[DFT-r2SCAN] amorphous In-Zn-O with In:Zn = 5:1, O atom (bonded to 3 In; 3.87 Å from the defect) at an O vacancy (charge +2; the missing O was bonded to 3 In; nearest metals In at 2.1 Å, In at 2.1 Å, In at 2.7 Å, Zn at 3.0 Å and In at 3.8 Å) (remark: not checked against measurements; a learned potential made the glass; without the cell's charged background, about 0.2 eV higher per unit of positive charge; with the core hole its sign may differ): initial-state chemical shift of the O 1s binding energy from its mean in the defect-free film = -0.62 eV, initial-state chemical shift of the O 1s XPS binding energy from the same atom's defect-free value = -0.10 eV
[RPBE on rescaled rev-vdW-DF2 geometries] TiN(100) surface with one Ti atom 4.2 Å below it replaced by In (remark: the same calculation in rev-vdW-DF2 missed its lab check on pure metals): substitution energy of In for Ti (In referenced to gas-phase InH₃ minus 3/2 H₂, Ti to solid Ti) = 4.28 eV
[DFT-r2SCAN] a Si dangling bond (backed by three N) with As in place of the Si near the interface of SiO2 on Si3N4, 6.8 Å into the amorphous Si3N4 from interface 1 (remark: one site in one model; shallow levels aren't counted): stable charge state at the a-Si₃N₄ VBM = 0.00 e, q(EF = E_CBM), a-Si₃N₄ = -2 e
[r2SCAN with half a core hole] amorphous Ga-Zn oxide (Ga:Zn = 1:1), O atom (neighbours Ga at 1.81 Å (which has 4 O), Zn at 1.90 Å (4 O), Zn at 1.99 Å (4 O)), defect-free, quenched sample 6, 1 eV broadening, energy scale calibrated to ZnO's measured peak (remark: such values missed their lab check; a learned potential made the glass): E_onset (O K-edge, σ = 0.25 Mb) = 532.34 eV, spectral centroid Ec of the oxygen K-edge absorption in the range 528 to 548 eV = 538.90 eV, O K-edge XAS peak position (only peak) = 536.6 eV
[G0W0@ωB97X-D3(BJ)//ωB97X-D3(BJ)] gaseous FeCp(CO), name: carbonyl(cyclopentadienyl)iron (remark: not checked against measurements): ionisation energy of occupied level 1, counted from the highest, degenerate levels grouped = 7.3 eV, ionisation energy of occupied level 2, counted from the highest, degenerate levels grouped = 7.3 eV, ionisation energy of occupied level 3, counted from the highest, degenerate levels grouped = 7.7 eV, ionisation energy of occupied level 4, counted from the highest, degenerate levels grouped = 7.9 eV, ionisation energy of occupied level 5, counted from the highest, degenerate levels grouped = 8.9 eV, ionisation energy of occupied level 6, counted from the highest, degenerate levels grouped = 8.9 eV
[rev-vdW-DF2] pristine Re(0001), ordered monolayer of the phosphonic acid C8H19O3P (R-PO(OH)2 → RPO3H* + ½ H2, R = octyl), Γ = 3.81 molecules nm⁻², 1/cell (remark: not checked against measurements): average reaction energy per adsorbate (uncoated surface and gas as reference, negative = favourable) = -2.84 eV, SAM formation energy per area vs the unfunctionalized surface and gas-phase precursor (favorable when negative) = -10.8 eV/nm², work function of the surface without the monolayer = 5.27 eV
[PBEsol on HSE06 geometries] amorphous SiO₂/amorphous InGaZnO₄ heterostructure, C on O's site with added H (charge +7; 4.5 Å into the amorphous InGaZnO4 from the interface; nearest its centre are O at 1.2 Å, C at 1.8 Å and H at 1.8 Å) in a stack (remark: atoms' shifts narrowly missed their lab check; one small model of the interface; includes a wider rearrangement of the stack; an unsure alignment; atoms move off their sites): defect-induced initial-state ΔEB(O 1s) for one atom at a distance of 1.2 Å from the defect center = 2.27 eV, change in O 1s binding energy on introducing the defect (initial-state model, single atom, lower in value of 2 kinds of site 2.0 Å from the defect centre) = 1.16 eV, initial-state ΔBE(O 1s) due to the defect (single atom, higher ΔBE of 2 site types 2.0 Å from defect center) = 1.85 eV, defect-induced initial-state ΔEB(In 3d) for one atom at a distance of 2.4 Å from the defect center = 1.12 eV, defect-induced initial-state ΔEB(O 1s) for one atom at a distance of 2.7 Å from the defect center = -0.02 eV, defect-induced initial-state ΔEB(Zn 2p) for one atom at a distance of 2.8 Å from the defect center = 0.00 eV
[DFT-HSE06] anatase titanium dioxide (space group I4₁/amd, #141), cobalt replacing titanium (Co(Ti)), charge 0, spin 1/2, about C2v symmetry, nucleus: O with 3 Ti at 1.93 to 1.98 Å, 3.83 Å from the atom with the most spin, mean of 4 alike (remark: a lower, rearranged state exists): ¹⁷O A-tensor eigenvalue of smallest magnitude = -0.06 MHz, ¹⁷O principal hyperfine coupling constant (middle by magnitude) = -0.16 MHz, oxygen-17 hyperfine interaction tensor eigenvalue farthest from zero = -2.58 MHz, A_iso^core(¹⁷O) = 0.58 MHz
[r2SCAN+rVV10] bare (111) slab of bixbyite-phase In₂O₃, Br atom (bonded to 2 In of the surface) of reacted HBr (split into Br (on In) and H (on O)), surface concentration Γ = 0.56 nm⁻² (remark: other products may be lower): shortest Br–In bond length to the surface = 2.81 Å, d_max(Br–In) to the surface = 2.96 Å, z coordinate relative to the highest non-hydrogen atom of the slab without adsorbate = 1.0 Å
[r2SCAN+rVV10 with PBEsol's Born charges and ε∞] perovskite SrZrO₃/BaZrO₃ (111) superlattice, 3/1 stacking of cation planes, stress-free, space group P21, pseudocubic axes a ≤ b ≤ c, single domain, 0 K, fixed strain (remark: not checked against measurements; the cell is polar, so this may be a frozen ferroelectric's response): dielectric constant perpendicular to the layers from a finite difference between ±1 MV/cm = 39.5, dielectric polarisation induced along the layer normal by a 1 MV cm⁻¹ field = 3.41 μC cm⁻², stored energy density at an out-of-plane field of 1 MV/cm = 1.70 J/cm³
[r2SCAN+rVV10//rev-vdW-DF2] reaction AlI3* → AlI2* + I* on Al-terminated θ-CuAl2(001) precovered with 2.2 dmap per nm², 1.83 nm² cell, dmap: 1-dimethylamino-2-propoxide (remark: the same calculation in rev-vdW-DF2 missed its lab check on clean surfaces' barriers; the surface itself rearranges): Ea from the adsorbed reactant = 0.24 eV
[CCSD(T)//ωB97X-D3(BJ)] gas-phase dissociative ionization e⁻ + SnCl3(NMe2) → SnCl2(NMe2)⁺ + Cl + 2 e⁻ (remark: not checked against measurements): 0 K thermochemical limit for the reaction = 11.24 eV
[harmonic transition-state theory on optB88-vdW//rev-vdW-DF2] the reaction cyclo[CH(O)CH2CH2CHCHCH2CH2CH]* + O* → cyclo[CCH(O)CH2CH2CHCHCH2CH2]* + OH* on Ir(100) (remark: the same calculation in rev-vdW-DF2 missed its lab check on barriers): log10 of the forward rate constant in site⁻¹ s⁻¹ at 200 °C and unit coverages = 6.5, log10 of the forward rate constant in site⁻¹ s⁻¹ at 300 °C and unit coverages = 7.6, log10 of the forward rate constant in site⁻¹ s⁻¹ at 400 °C and unit coverages = 8.4, log10 kb (s⁻¹ per site, unit coverages) at 300 °C = -0.3
[HSE06 ΔSCF on r2SCAN+rVV10 geometries] clean (101̄0) surface of AlN, As atom (bonded to 3 H, and to Al of the surface) of intact adsorbed AsH3, surface concentration Γ = 1.08 nm⁻² (remark: not checked against measurements; at best metastable, as a reacted form is lower): ΔBE(As 3d5/2) vs. gas-phase AsH₃ (reference As bonded to 3 H) = -0.42 eV
[RPBE at r2SCAN's lattice] cubic yttrium oxide, germanium-hydrogen pair (Ge(Y)–Hᵢ), defect charge +2, C1 point symmetry: bond length r(H–O) in the defect centre = 0.995 Å, H···O distance from the defect H atom to the nearest acceptor it points toward = 1.768 Å
[rev-vdW-DF2] amorphous InGaZnO4 with 6.9 OH per nm², band of the O-H stretch of hydrogen-bonded OH bonded to Ga and In (the higher in wavenumber of 2 such; one mode per cell) at the reacting site before the step O-H* + O-SiH2(NEt2)* → (O)2SiH2* + HNEt2 (earlier: SiH2(NEt2)2 binds at O-H and loses NEt2 as HNEt2), 1.2 nm² cell (remark: not checked against measurements; one small patch, and a learned potential made the glass): surface-normal component of the infrared intensity per cell = 9.7 km/mol
[r2SCAN on HSE06 geometries] MgO (space group Fm-3m), Na on Mg's site next to Ti on Mg's site, charge -1, spin 1, about C2v symmetry: total net spin on magnesium atoms = 0.06 electrons, total net spin on sodium atoms = 0.00 electrons, total net spin on oxygen atoms = 0.27 electrons, total net spin on titanium atoms = 1.67 electrons
[DFT-HSE06] hafnon (hafnium silicate), iron replacing silicon (Fe(Si)), each chemical potential set to the energy per atom of the pure element (remark: a hybrid suits this metal reservoir poorly; not checked against measurements): formation energy with the Fermi level at midgap = 4.60 eV, thermodynamically stable charge state at EF = E_VBM + Eg/2 = -1 e, formation energy at the VBM for charge state +2 = 5.00 eV, formation energy at the VBM for charge state +1 = 5.11 eV, formation energy at the VBM for charge state 0 = 6.25 eV, formation energy at the VBM for charge state -1 = 8.22 eV
[r2SCAN+rVV10] polar orthorhombic (Pca21) ZrO₂ with La on 9.38% of the cation sites and V on 9.38% of the cation sites, fully relaxed Zr₂₆La₃V₃O₆₄ supercell, one special quasi-random structure (remark: the polar phase is strongly distorted): ECN of O = 2.9, average length of bonds to O = 2.085 Å
[optB86b-vdW on r2SCAN geometries] molybdenum disilicide (MoSi₂) (space group I4/mmm, #139), migration of the rhenium interstitial (remark: not checked against measurements): barrier to migration parallel to the (001) plane = 1.29 eV, 3D migration barrier = 2.01 eV, relative energy of the true interstitial configuration, referenced to the most stable configuration with the atom on a host site = 0.08 eV, Em for the direct interstitial mechanism, solute never residing on a host site = 1.21 eV
[PBEsol ΔSCF on r2SCAN+rVV10 geometries] hydroxyl-terminated alpha-Al₂O₃(11̄02) with 4.1 terminal and 4.1 bridging OH groups per square nanometer, C atom (bonded to H and 2 C; 2.4 Å above the adsorbate-free surface's top heavy atom; one of 2 alike) of intact adsorbed pyridine, surface concentration Γ = 0.82 nm⁻²: EB(C 1s) (adsorbate-free surface E_vac = 0, calibrated to one experimental line) = 290.12 eV
[r2SCAN molecular dynamics] Mo(110)-(2×1)-O, 0.5 ML O in threefold hollow sites, one impact of a neutral 35 eV Ar atom, incident along the normal, on a line that passes 0.97 Å from Mo 0.1 Å below the top and 1.70 Å from Mo at the top, slab at 0 K, depths below the host's highest atom, negative above it (remark: one trajectory, not a mean): increase in potential energy at t = 29.4 fs = 18.14 eV, increase in potential energy at t = 41.7 fs = 10.61 eV, increase in potential energy at t = 53.3 fs = 13.98 eV, increase in potential energy at t = 64.6 fs = 15.61 eV, increase in potential energy at t = 85.3 fs = 15.69 eV, increase in potential energy at t = 95.6 fs = 17.93 eV
[HSE06 ΔSCF on r2SCAN+rVV10 geometries] (1̄11)-oriented monoclinic HfO₂ with a hydroxylated surface holding 2.3 terminal OH, 2.3 bridged OH and 2.3 H₂O per square nanometre, Sn atom (in C6H18N3Sn; bonded to 3 N, and to 3 O of the surface) of the adsorbed product of the step O-H* + Sn(NMe2)4 → O-Sn(NMe2)3* + HNMe2, surface concentration Γ = 0.76 nm⁻² (remark: its lab check passed, but had no case like this; its calibration, in a metal, may not carry over; the product may have lower forms): EB(Sn 3d5/2) (adsorbate-free surface E_vac = 0, calibrated to one experimental line) = 491.21 eV
[DFT-r2SCAN] amorphous indium gallium zinc oxide with an atomic ratio of In:Ga:Zn = 1:1:2, O atom (bonded to 2 In and 1 Ga; 3.34 Å from the defect) at interstitial H (charge -1; as H on metal; nearest metals Zn at 1.7 Å, Ga at 1.7 Å, Zn at 2.6 Å, Ga at 3.2 Å and In at 3.3 Å) (remark: such values missed their lab check; a learned potential made the glass; usually not the lowest form at this charge; includes a lasting rearrangement of the glass): C_Q(¹⁷O) = 4.77 MHz, asymmetry parameter η of the electric field gradient tensor = 0.61